{"compound": "MgCdZnO3", "space_group": "P3m1", "system": "external pressure of 5 GPa", "method": "PBEsol", "lowest q = 0 optical phonon frequency ν_opt (minus sign if imaginary) [cm^-1]": 40.87, "lattice thermal conductivity at room temperature, averaged over x, y and z [W/mK]": 12.07, "κ_lat ⊥ c at room temperature [W/mK]": 15.83, "κL,c(300 K) [W/mK]": 4.558, "Tr(κL)/3 at room temperature with zero isotopic mass variance [W/mK]": 12.67}
{"compound": "Ta4Mo", "space_group": "R-3m", "method": "LDA", "density of electronic states g(E) within roughly 0.2 eV on either side of the Fermi level [states/eV per atom]": 1.069}
{"compound": "Ba2Li", "space_group": "I4/mcm", "system": "lattice fixed to that of Ba2Zn", "method": "PBEsol", "ρλ product along [001] [10⁻¹⁶ Ω m²]": 15.51}
{"compound": "B19 TiPd", "space_group": "Pmma", "method": "r2SCAN+SOC", "density of electronic states g(E) within roughly 0.2 eV on either side of the Fermi level [states/eV per atom]": 1.032}
{"compound": "SrCaPt2Al", "space_group": "Imm2", "method": "PBEsol", "lowest q = 0 optical phonon frequency ν_opt (minus sign if imaginary) [cm^-1]": 84.81}
{"compound": "YInCO", "space_group": "R-3m", "method": "r2SCAN", "harmonic average of the effective mass of holes over crystal directions [m₀]": 0.271}
{"compound": "Al4AsSb3", "space_group": "Amm2", "method": "PET-OMat-S (machine-learned potential)", "remark": "without LO-TO splitting", "highest-frequency Γ mode without LO–TO splitting [cm^-1]": 339}
{"compound": "AuAg", "space_group": "C2/m", "method": "MS1", "density of electronic states g(E) within roughly 0.4 eV on either side of the Fermi level [states/eV per atom]": 0.251}
{"compound": "VAgAl2", "space_group": "P4/mmm", "method": "PBEsol", "mean atomic volume [Å³ per atom]": 14.9}
{"compound": "NaAlSe2", "space_group": "C2/c", "method": "r2SCAN", "mean atomic volume [Å³ per atom]": 25.2}
{"compound": "Li2ScRhO4", "space_group": "P2/m", "method": "PBEsol", "remark": "doubtful", "relative permittivity εr (electronic contribution, averaged over directions)": 5.678, "n_avg (long-wavelength limit, mean over directions)": 2.383}
{"compound": "LaHfNbO6", "space_group": "P-31c", "method": "PBEsol", "remark": "without LO-TO splitting", "highest-frequency Γ mode without LO–TO splitting [cm^-1]": 708}